formula	case	method	work function [eV]
AlCu	slab model of the (100) surface, roughly 9 Å in thickness, outermost Al sites occupied by Pt	DFT (PBEsol)	4.56
YPtCd	slab model of the (110) surface, slab thickness of about 8 Å	optB88-vdW	3.56